{"compound": "a-InGaZnO4 at a low density of 5.53 g/cm³", "system": "H atom (neighbours Ga at 1.66 Å (which has 3 O), In at 2.17 Å (3 O), In at 2.34 Å (5 O); nearest O at 2.54 and 2.73 Å) at an O vacancy holding one H (charge 0; as H on metal; the missing O was bonded to 2 In, 1 Ga and 1 Zn; nearest metals Ga at 1.8 Å, In at 2.0 Å, In at 2.5 Å, Zn at 2.6 Å and In at 3.2 Å)", "method": "DFT-r2SCAN", "remark": "not checked against measurements; a learned potential made the glass; this form is never the stable one in HSE06", "A_iso(¹H) [MHz]": 101, "¹H hyperfine coupling tensor principal component (smallest in magnitude) [MHz]": 94.0, "¹H hyperfine coupling tensor principal component (intermediate in magnitude) [MHz]": 96.0, "largest-magnitude eigenvalue of the ¹H hyperfine matrix [MHz]": 112}
{"compound": "amorphous oxide with a metal composition of In:Ga:Zn = 1:2:1", "system": "H that isn't a hydroxyl's at an O vacancy holding one H (charge 0; with one electron trapped on metals)", "method": "DFT-r2SCAN", "remark": "not checked against measurements; a learned potential made the glass; such forms are almost never the stable ones; some sites may ionize in a larger cell; some sites have a separate and much higher structure than the next lower charge's", "isotropic ¹H hfcc, average of the 3 sites where it's bound to 1 In and 1 Zn [MHz]": 48}
{"compound": "amorphous oxide with a metal composition of In:Ga:Zn = 2:1:1", "system": "H that isn't a hydroxyl's at an O vacancy holding one H (charge 0; with one electron trapped on metals)", "method": "HSE06 on r2SCAN geometries", "remark": "not checked against measurements; a learned potential made the glass; such forms are almost never the stable ones; some sites may ionize in a larger cell; some sites ionize in HSE06; some sites have a separate and much higher structure than the next lower charge's", "average isotropic ¹H hyperfine coupling constant over 12 sites [MHz]": 82, "min a_iso(¹H) over 12 sites [MHz]": 6.0, "¹H isotropic hyperfine parameter (upper end of the range over 12 sites) [MHz]": 217, "1σ spread in A_iso(¹H) across 12 sites [MHz]": 75}
{"compound": "a-Ga-Zn-O (cation ratio Ga:Zn = 1:1)", "system": "H that isn't a hydroxyl's at an O vacancy holding one H (charge 0; with one electron trapped on metals)", "method": "LAK on r2SCAN geometries", "remark": "not checked against measurements; a learned potential made the glass; such forms are almost never the stable ones; some sites may ionize in a larger cell; some sites aren't minima in HSE06", "average isotropic ¹H hyperfine coupling constant over 33 sites [MHz]": 61, "min a_iso(¹H) over 33 sites [MHz]": -57, "¹H isotropic hyperfine parameter (upper end of the range over 33 sites) [MHz]": 250, "1σ spread in A_iso(¹H) across 33 sites [MHz]": 64, "¹H isotropic hyperfine interaction, mean for the 3 sites bonded to 1 Ga [MHz]": 68, "¹H isotropic hyperfine interaction, mean for the 9 sites bonded to 2 Ga [MHz]": 55}
{"compound": "a-Ga-Zn-O (cation ratio Ga:Zn = 2:1)", "system": "H that isn't a hydroxyl's at an O vacancy holding one H (charge 0; with one electron trapped on metals)", "method": "DFT-r2SCAN", "remark": "not checked against measurements; a learned potential made the glass; such forms are almost never the stable ones; some sites may ionize in a larger cell; some sites aren't minima in HSE06", "average isotropic ¹H hyperfine coupling constant over 26 sites [MHz]": 58, "min a_iso(¹H) over 26 sites [MHz]": 1.0, "¹H isotropic hyperfine parameter (upper end of the range over 26 sites) [MHz]": 165, "1σ spread in A_iso(¹H) across 26 sites [MHz]": 54, "¹H isotropic hyperfine interaction, mean for the 3 sites bonded to 1 Ga [MHz]": 35, "¹H isotropic hyperfine interaction, mean for the 9 sites bonded to 2 Ga [MHz]": 71}
{"compound": "amorphous In-Ga-Zn oxide (In:Ga:Zn = 1:4:1)", "system": "H that isn't a hydroxyl's at an O vacancy holding one H (charge 0; with one electron trapped on metals)", "method": "LAK on r2SCAN geometries", "remark": "not checked against measurements; a learned potential made the glass; such forms are almost never the stable ones; most sites may ionize in a larger cell; some sites aren't minima in HSE06; some sites have a separate and much higher structure than the next lower charge's", "isotropic ¹H hfcc, average of the 3 sites where it's bound to 1 In and 1 Ga [MHz]": 50}
{"compound": "amorphous In-Ga-Zn oxide (In:Ga:Zn = 1:3:6)", "system": "H atom (neighbours Ga at 1.56 Å (which has 3 O), Zn at 1.98 Å (4 O); nearest O at 2.17 and 2.59 Å) at an O vacancy holding one H (charge 0; as H on metal; the missing O was bonded to 1 In, 2 Ga and 1 Zn; nearest metals Zn at 1.7 Å, Ga at 1.9 Å, Ga at 2.3 Å, In at 2.7 Å and Ga at 3.2 Å)", "method": "DFT-r2SCAN", "remark": "not checked against measurements; a learned potential made the glass; it may ionize in a larger cell; this form is never the stable one in HSE06", "A_iso(¹H) [MHz]": 13.6, "¹H hyperfine coupling tensor principal component (smallest in magnitude) [MHz]": 12.0, "¹H hyperfine coupling tensor principal component (intermediate in magnitude) [MHz]": 13.3, "largest-magnitude eigenvalue of the ¹H hyperfine matrix [MHz]": 15.6}
{"compound": "amorphous In-Ga oxide (In:Ga = 1:1)", "system": "H atom (neighbours Ga at 1.64 Å (which has 4 O), In at 2.14 Å (5 O); nearest O at 2.49 and 2.56 Å) at an O vacancy with one H 3.2 Å away (charge 0; as H on metal; the missing O was bonded to 1 In and 2 Ga; the metals nearest to the vacant site are In at 1.6 Å, Ga at 2.0 Å, Ga at 2.7 Å, Ga at 3.5 Å and In at 3.7 Å)", "method": "DFT-r2SCAN", "remark": "not checked against measurements; a learned potential made the glass; this form is never the stable one in HSE06", "A_iso(¹H) [MHz]": 15.2, "¹H hyperfine coupling tensor principal component (smallest in magnitude) [MHz]": 13.2, "¹H hyperfine coupling tensor principal component (intermediate in magnitude) [MHz]": 14.0, "largest-magnitude eigenvalue of the ¹H hyperfine matrix [MHz]": 18.4}
{"compound": "amorphous In-Zn oxide (In:Zn = 1:1)", "system": "H atom (neighbours Zn at 1.68 Å (which has 3 O), In at 2.04 Å (5 O); nearest O at 2.72 and 2.87 Å) at an O vacancy holding one H (charge 0; as H on metal; the missing O was bonded to 2 In and 1 Zn; nearest metals Zn at 1.9 Å, In at 2.1 Å, In at 2.9 Å, In at 3.2 Å and In at 3.4 Å)", "method": "HSE06 on r2SCAN geometries", "remark": "not checked against measurements; a learned potential made the glass; it may ionize in a larger cell; this form is never the stable one in HSE06", "A_iso(¹H) [MHz]": 47, "¹H hyperfine coupling tensor principal component (smallest in magnitude) [MHz]": 43.6, "¹H hyperfine coupling tensor principal component (intermediate in magnitude) [MHz]": 43.8, "largest-magnitude eigenvalue of the ¹H hyperfine matrix [MHz]": 53.5}